Calculated properties

Calculations on an O atom (bonded to 3 In and 1 Zn; 3.81 Å from the defect) at an O vacancy holding one H (charge -1; as H on metal; the missing O was bonded to 4 In; nearest metals In at 1.9 Å, In at 2.0 Å, In at 2.5 Å, In at 2.7 Å and Ga at 3.6 Å) in low-density a-InGaZnO4 model with ρ = 5.53 g·cm⁻³ with DFT-r2SCAN (remark: such values missed their lab check; a learned potential made the glass; metals trap two of the electrons, and in HSE06 such forms are almost never as stable as charge +1; includes a lasting rearrangement of the glass) yield a ¹⁷O C_Q of 1.05 MHz and an EFG asymmetry parameter η of 0.46. With DFT-PBEsol, we obtain for Ga/Ta co-doped tetragonal Hf0.5Zr0.5O2 (P42/nmc) with 6.25% Ga and 6.25% Ta on the cation sites (no applied stress, one SQS realization with cell contents Hf14Zr14Ga2Ta2O64) (remark: not checked against measurements; the tetragonal cell has distorted in this method) a shortest edge length of the pseudo-cubic unit cell of 5.044 Å, an intermediate axis length of the pseudocubic unit cell of 5.066 Å and a maximum pseudocubic lattice parameter of 5.217 Å. With r2SCAN ΔSCF on r2SCAN+rVV10 geometries, we obtain for a surface O atom (bonded to 3 Hf, and to Mo of the adsorbate; 1.0 Å below the adsorbate-free surface's top heavy atom) beside the adsorbed product of the step O-H* + MoCl5 → O-MoCl4* + HCl on hydroxylated (-111) surface of monoclinic HfO2 with 2.3 terminal and 2.3 bridging OH groups per nm² (surface coverage 0.76 nm⁻²) (remark: its lab check passed, but had no case like this; the product may have lower forms) an O 1s binding energy (referenced to the vacuum level of the adsorbate-free surface, calibrated to one measured line) of 535.61 eV, an O 1s chemical shift referenced to the substrate's own O 1s line of 0.41 eV, an initial-state component of the O 1s binding energy shift with respect to the substrate line of 0.59 eV and a core-hole screening contribution to the O 1s BE shift relative to the substrate signal of -0.18 eV. Calculations on an O atom (bonded to 3 In and 1 Ga at 1.91 to 2.21 Å) in amorphous In-Ga-Zn-O (In:Ga:Zn = 4:1:1) (defect-free quenched configuration #1) with DFT-r2SCAN (remark: such values missed their lab check; a learned potential made the glass) yield a ¹⁷O C_Q of 1.65 MHz and an EFG asymmetry parameter η of 0.17. With ωB97M-V//r2SCAN+rVV10, we obtain for the reaction Y* + 3 HCl(g) + CO(g) → Y vacancy holding 3 H + YCl3(CO)(g) at a top Y atom (originally bonded to 5 O) on bare bixbyite Y2O3(111) surface (1.94 nm² surface cell) (remark: not checked against measurements) an overall reaction energy per atom removed of -0.64 eV. Calculations on e + SnF(OH) → F + Sn(OH)+ + 2e (dissociative ionization, gas phase) with ωB97M-V//ωB97X-D3(BJ) (remark: not checked against measurements) yield a thermochemical reaction threshold ΔE(0 K) of 12.00 eV. With transition-state theory with Eckart tunneling on ωB97M-V//ωB97X-D3(BJ), we obtain for the gas-phase ligand-exchange reaction MoO2I2 + Si2H6 → MoH(O)2I + SiH3SiH2I (remark: not checked against measurements) a log10 of the bimolecular rate constant in cm³/(molecule·s) at 100 °C (high-pressure limit) of -30.3, a log10 of the bimolecular rate constant in cm³/(molecule·s) at 200 °C (high-pressure limit) of -27.0, a log10 of the bimolecular rate constant in cm³/(molecule·s) at 300 °C (high-pressure limit) of -24.8 and a log10 of the bimolecular rate constant in cm³/(molecule·s) at 400 °C (high-pressure limit) of -23.3. With DFT-r2SCAN, we obtain for an ordered alloy with Sn on 1 of 8 Si sites in Si (space group Fd-3m) (neutral Si7Sn cell of symmetry P-43m, in tension along [111], other stresses relaxed) a minimum Si–Si distance at maximum stress among atoms that are neighbors in the unstrained crystal of 2.4 Å, a d_max(Si–Si) at peak stress over the neighbour pairs of the undeformed lattice of 2.80 Å, a minimum Si–Sn distance at maximum stress among atoms that are neighbors in the unstrained crystal of 2.58 Å and a longest Si-Sn distance at maximum stress among pairs that are neighbours in the undeformed lattice of 2.82 Å.